When the FeB-type hafnium monosilicide (100) surface in No. 62 (6.8 Å thick film) is calculated with WC, the electronic density of states near the Fermi level (within about 0.2 eV) is 0.466 states/eV per atom.

When a (001) film of Y2Al3As2 (≈14-Å-thick layer, indices in the ordered crystal's lattice basis) is calculated with DFT-PBEsol, the electronic density of states near the Fermi level (within about 0.2 eV) is 0.339 states/eV per atom.

We ran DFT-PBEsol on the Ti4CN3 (11-20) surface in No. 166 (4.5 Å thick film) and found that its surface energy per unit area is 3.36 J m⁻².

We ran DFT-HSE06 on Li2ZnOSe in No. 123 and found that its computed largest eigenvalue gap in the neighborhood of the Fermi level is 1.251 eV and its computed gap between the highest occupied and lowest unoccupied levels is 1.251 eV.

When tungsten incorporated on the vanadium sublattice (W_V) in GaVC2 in No. 160 (site fraction 1/7) is calculated with DFT-PBE, the computed largest eigenvalue gap in the neighborhood of the Fermi level is 0.571 eV and the computed gap between the highest occupied and lowest unoccupied levels is 0.000 eV.

When a neutral nitrogen vacancy (V_N) (site 4 of 4) in HfZr4CN4 in No. 8 (30-atom simulation cell, with respect to the elemental phases) is calculated with MACE-MPA-0 (machine-learned potential), the formation energy E_f is 3.39 eV.

When a neutral lattice vacancy (V_C) in 3R graphite (carbon) (-0.75% biaxial (0001) strain, 32-atom supercell, elemental reference states) is calculated with MACE-MPA-0 (machine-learned potential) (remark: doubtful: it includes the strain energy of another functional's geometry), the formation energy E_f is 7.03 eV. Measurements on C (graphite, P63/mmc) find a vacancy formation energy of 7 eV (for C).

When the (11-20) surface of Ag2F (disilver monofluoride) in No. 164 (5.8 Å thick film) is calculated with DFT (LDA), the mean distance to the closest neighbouring atom is 2.368 Å, the film thickness measured between the outermost atomic centers is 4.335 Å and the minimum distance between any two atoms is 2.364 Å.

When the (11-20) surface of Ti2AlC MAX phase in P63/mmc (7.6 Å film) is calculated with DFT-PBEsol, the surface energy per unit area is 2.68 J m⁻².

We ran revPBE on a neutral C interstitial in ZrTaN2 in P-6m2 (36-atom cell, from the pure elements) (remark: doubtful: it includes the strain energy of another functional's geometry) and found that its formation energy E_f is 5.60 eV.

When CuCrF4 in No. 65 is calculated with SevenNet-l3i5 (machine-learned potential) (remark: without LO-TO splitting), the highest Γ-point phonon frequency is 473 cm⁻¹.

We ran PBE+D3 on the (0001) surface of SiSn in P63/mmc (20.7 Å film, hydrogen-capped) and found that its electron affinity (EA) is 4.05 eV.